We ran r2SCAN+rVV10 on a restructured bare (001) surface of monoclinic HfO2 following uptake of 5.7 HBr per nm² (1.05 nm² supercell) (remark: a rebuilt layer, which a real surface needn't reach; from a provisional projection) and found that its mean Br-Hf ICOHP (added Br bonded to 2 Hf) is -2.53 eV and its mean Br-Hf bond order ICOBI (added Br bonded to 2 Hf) is 0.44.

We ran hybrid DFT (HSE06) on BaIn2 (space group Imma) (r2SCAN structure, axes a < b < c) and found that its ballistic conductance per area (across the (001) plane) is 0.0983 ×10¹⁵ S/m², its ballistic conductance per area (across the (100) plane) is 0.135 ×10¹⁵ S/m², its ballistic conductance per area (across the (010) plane) is 0.0879 ×10¹⁵ S/m², its ballistic conductance per area (across the (110) plane) is 0.128 ×10¹⁵ S/m², its ballistic conductance per area (across the (101) plane) is 0.132 ×10¹⁵ S/m² and its ballistic conductance per area (across the (011) plane) is 0.0990 ×10¹⁵ S/m².